First-principles data

Crystal, Case, Method, Remark, Optical dielectric constant along the a axis, High-frequency dielectric constant along b, c-axis electronic dielectric constant
a (001) superlattice of rutile TiO2 and SnO2, "5 and 1 cation planes in turn, stress-free, space group Cmcm, the ideal rutile cell's axes a ≤ b", PBEsol on r²SCAN+rVV10 geometries, this method missed its lab check; the rutile cell can't hold a distortion that may lower it, 6.66, 6.66, 7.80
rutile TiO2, "(001) film at +0.5% biaxial strain, space group I212121, the ideal rutile cell's axes a ≤ b", DFT-PBEsol, the same calculation in PBEsol on the r2SCAN+rVV10 structure missed its lab check; its symmetry isn't settled, 7.15, 7.15, 8.76
Ruddlesden-Popper Sr₃Ti₂O₇ with 2 Ti replaced by Sn per 2 formula units, "lowest arrangement found, stress-free, space group P21/m, the ideal Ruddlesden-Popper cell's axes a ≤ b", PBEsol on r²SCAN+rVV10 geometries, this method missed its lab check, 4.61, 4.61, 4.55
perovskite SrHfO₃ supercell of 8 formula units with 2 Hf replaced by Ga and 1 O removed, "lowest arrangement found, stress-free, space group Amm2, pseudocubic axes a ≤ b ≤ c", DFT (LDA), the same calculation in PBEsol on the r2SCAN+rVV10 structure missed its lab check; its symmetry isn't settled, 4.42, 4.42, 4.29
TiO₂ with a rutile-type crystal structure, "(110) film clamped to the lattice of RhO2, space group Cmm2, the ideal rutile cell's axes a ≤ b", DFT-PBEsol, the same calculation in PBEsol on the r2SCAN+rVV10 structure missed its lab check, 7.40, 7.40, 7.82
Ruddlesden-Popper Sr4Ti3O10 with 1 Hf for Ti in 2 formula units, "stress-free, space group C2/m, the ideal Ruddlesden-Popper cell's axes a ≤ b", DFT-PBEsol, the same calculation in PBEsol on the r2SCAN+rVV10 structure missed its lab check, 5.44, 5.44, 5.29
perovskite SrTiO3 with 1 Ga for Ti and 1 F for O in 8 formula units, "lowest arrangement found, stress-free, space group Pm, pseudocubic axes a ≤ b ≤ c", DFT-PBEsol, the same calculation in PBEsol on the r2SCAN+rVV10 structure missed its lab check; its symmetry isn't settled, 5.82, 5.86, 5.51
"Mg-substituted rutile TiO₂ (8-f.u. supercell, 1 Mg_Ti, 1 oxygen vacancy)", "(110) film, biaxial strain ε = -2%, minimum-energy configuration among those sampled, Cm space group, ideal rutile coordinates with a ≤ b", DFT-PBEsol, the same calculation in PBEsol on the r2SCAN+rVV10 structure missed its lab check; for one orientation of the dopants, 5.85, 5.85, 6.64
"TiO₂:Al,Li (rutile, 1 Al_Ti + 1 Li_i in 16 f.u.)", "lowest-energy configuration found, relaxed to zero stress, space group Cm, parent rutile axes with a ≤ b", DFT-PBEsol, the same calculation in PBEsol on the r2SCAN+rVV10 structure missed its lab check; the rutile cell can't hold a distortion that may lower it, 6.51, 6.51, 7.95
perovskite SrTiO3 with 4 Ba for Sr in 8 formula units, "one quasi-random cell, (111) film at +2% biaxial strain, space group Cc, pseudocubic axes a ≤ b ≤ c", PBEsol on r²SCAN+rVV10 geometries, this method missed its lab check; for one orientation of the dopants, 5.75, 5.78, 5.78
perovskite modification of CaZrO₃, "(001) epitaxial film at a biaxial misfit strain of -1%, P21/m phase, pseudocubic axes chosen so that a ≤ b", DFT-PBEsol, the same calculation in PBEsol on the r2SCAN+rVV10 structure missed its lab check, 4.71, 4.62, 4.72
(001)-oriented rock-salt MgO/BeO superlattice, "4 and 2 cation planes in turn, stress-free, space group Pmn21, pseudocubic axes a ≤ b", PBEsol on r²SCAN+rVV10 geometries, this method missed its lab check; the rock-salt cell is probably only metastable, 3.22, 3.22, 3.24